Task: estimate the r2SCAN+rVV10 with HSE06 band edges result for a film of Nb(110) (Im-3m) on InGaP2(100) (P-4m2) [zincblende (110)] (remark: this method failed a lab check: a barrier's change between two metals on one substrate).
Answer: Schottky barrier to the conduction band 0.56 eV and Schottky barrier to the valence band 1.22 eV

Q: What does HSE06+SOC give for InAlAs (In fraction 0.25)/AlAsSb (Sb fraction 0.0625) (substrate: InP(001))?
A: The conduction band step from In0.25Al0.75As to AlAs0.9375Sb0.0625 is -0.170 eV, the valence band step from AlAs0.9375Sb0.0625 to In0.25Al0.75As is -0.024 eV, the calculated energy gap of In0.25Al0.75As is 1.753 eV and the calculated energy gap of AlAs0.9375Sb0.0625 is 1.559 eV.

Task: estimate the HSE06+SOC result for GaAs/Al0.5Ga0.5As0.875Sb0.125 (substrate: GaAs(001)).
Answer: conduction band step from GaAs to Al0.5Ga0.5As0.875Sb0.125 0.318 eV, valence band step from Al0.5Ga0.5As0.875Sb0.125 to GaAs 0.040 eV, calculated energy gap of GaAs 1.304 eV and calculated energy gap of Al0.5Ga0.5As0.875Sb0.125 1.662 eV

Q: What does dielectric-dependent PBE0 give for the amorphous Nb0.8Mg0.2O1.6N0.4/GaN insulator-semiconductor interface (remark: a learned potential made the glass)?
A: The calculated insulator bandgap Eg is 4.015 eV.

Task: estimate the r2SCAN+rVV10 with HSE06 band edges result for the CdSe(110) (F-43m)/K2Se3(100) (Cmc2_1) interface.
Answer: valence band step from K2Se3 to CdSe 0.10 eV and conduction band step from K2Se3 to CdSe 0.01 eV

Task: estimate the r2SCAN+rVV10 with HSE06 band edges result for BiOBr monolayer in contact with VS2 (remark: this method failed a lab check: a barrier's change between two contacts, against spectra).
Answer: Schottky barrier to the valence band 2.282 eV

Task: estimate the r2SCAN meta-GGA result for the amorphous B0.9Ti0.1O1.55/InGaAs2 insulator-semiconductor interface (remark: a learned potential made the glass; this method failed its lab check).
Answer: ρ (insulator) 1.670 g/cm^3 and high-frequency dielectric constant of the insulator 2.120

Q: What does r2SCAN with HSE06 band edges give for a Lu3Si5/Si(001) Schottky contact, with P segregation (remark: this method failed its lab check)?
A: The Schottky barrier to the conduction band is 0.02 eV and the Schottky barrier to the valence band is 1.10 eV.

Task: estimate the r2SCAN+rVV10 result for Bi(0001) (R-3m) grown on BaTiO3(010) (Amm2).
Answer: shortest interatomic distance across the interface 3.03 Å and interface dipole Δ 0.18 eV

Q: What does r2SCAN+rVV10 with dielectric-dependent hybrid r2SCAN band edges give for the GaSb(110) (F-43m)/ZnSnAs2(110) (I-42d) interface (remark: not checked against measurements)?
A: The valence band step from ZnSnAs2 to GaSb is 0.52 eV and the conduction band step from ZnSnAs2 to GaSb is 0.47 eV.

Task: estimate the r2SCAN+rVV10 with HSE06 band edges result for F-43m GaAs(110) on Fd-3m Si(110) (remark: this method missed its lab check).
Answer: conduction band step from Si to GaAs 0.36 eV
In experiments on the interface of Si with GaAs, the conduction band offset is 0.19 eV (in size, (110) face, amorphous Si on GaAs(110), photoemission).

Q: What does HSE06+SOC give for In0.1875Ga0.8125As0.75P0.25/Al0.875Ga0.125As on AlAs0.6875P0.3125(001)?
A: The conduction band step from In0.1875Ga0.8125As0.75P0.25 to Al0.875Ga0.125As is 0.091 eV, the valence band step from Al0.875Ga0.125As to In0.1875Ga0.8125As0.75P0.25 is 0.443 eV, the calculated energy gap of In0.1875Ga0.8125As0.75P0.25 is 1.353 eV and the calculated energy gap of Al0.875Ga0.125As is 1.887 eV.

Task: estimate the r2SCAN+rVV10 with HSE06 band edges result for a film of Nb2Se(100) (C2/m) on SrSnO3(001) (Pnma) (remark: this method failed a lab check: a barrier's change between two metals on one substrate).
Answer: Schottky barrier to the conduction band -0.24 eV and Schottky barrier to the valence band 3.81 eV

Q: What does r2SCAN+rVV10 with HSE06 band edges give for the Ir(001)/BaO-terminated BaZrO3(001) interface?
A: The Schottky barrier to the conduction band is 1.77 eV.

Q: What does r2SCAN+rVV10 with HSE06 band edges give for MoTe2 monolayer in contact with Ta(111) (remark: this method failed a lab check: a barrier's change between two contacts, against spectra)?
A: The Schottky barrier to the conduction band is 0.652 eV and the Schottky barrier to the valence band is 0.724 eV.

Q: What does r2SCAN+rVV10 give for AlGaAs2(112) (P-4m2) [zincblende (110)] grown on ZnSnAs2(110) (I-42d), fit 3?
A: The work of separation (WoS) is 1.67 J m⁻², the shortest interatomic distance across the interface is 2.45 Å and the interface dipole Δ is 0.04 eV.